First-principles data

Within PBEsol on HSE06 geometries, Y on La's site next to interstitial O in hexagonal La2O3 [P-3m1] (charge -1, spin 1/2, about Cs symmetry, nucleus: La with 7 O at 2.35 to 2.73 Å, 3.93 Å from the atom with the most spin) (remark: this charge is never the stable one; the isotropic part lacks core polarization) is found to have an isotropic ¹³⁹La hyperfine coupling a of 23.3 MHz and an axial ¹³⁹La hyperfine coupling b (A∥ = a + 2b) of 12.2 MHz.